Calculations on substitutional Se solute on the Ru site at the (0001) deformation fault (I2) in Ru [P63/mmc, #194] with RPBE on r2SCAN geometries (remark: not checked against measurements; the reference site may not be converged) yield a segregation energy at the site closest to the fault plane (negative = bound) of -0.688 eV.
With rev-vdW-DF2//r2SCAN+rVV10, we obtain for the reaction O-[C3H9Si]* + Hf(NMe2)4 → O-Hf(NMe2)3* + [C3H9Si]NMe2 (Hf(NMe2)4 = tetrakis(dimethylamido)hafnium) at a full inhibitor layer of chlorotrimethylsilane (bound by SiMe3Cl + H* → SiC3H9* + HCl; 2.5 per nm²) on amorphous HfO2 surface bearing 6.7 OH groups per nm² (surface cell area 1.19 nm²) (remark: not checked against measurements; one patch of a glass that a learned potential made; other bonds change too) a final-state energy with products adsorbed, relative to reactants at infinite separation of -0.09 eV and an overall energy change of reaction from isolated reactants to isolated products of -0.08 eV.
Calculations on the reaction H2(g) + Cl* → H* + HCl(g) (exchange with a surface group; the two bonds swap partners) at a surface Si atom on Si(001)-(2×1)-Cl surface with the in-plane lattice strained −1.5% from its unstrained value (2.29 nm² supercell) with r2SCAN+rVV10 yield a R(H-Si) in the transition-state geometry, new bond of 1.69 Å, a R(H-Cl) in the transition-state geometry, new bond of 1.73 Å, a d(H–H) at the TS (bond cleaved) of 0.90 Å, a transition-state interatomic distance of the Si–Cl bond broken in the reaction of 2.64 Å and a minimum possible magnitude of the imaginary frequency at the saddle point of 668 cm^-1.
With r2SCAN+rVV10//rev-vdW-DF2, we obtain for the reaction Al(N(CH3)2)(CH3)* → Al(CH3)* + N(CH3)2* on Mo(321) (remark: the same calculation in rev-vdW-DF2 missed its lab check) an Ea from the adsorbed reactant of 0.14 eV.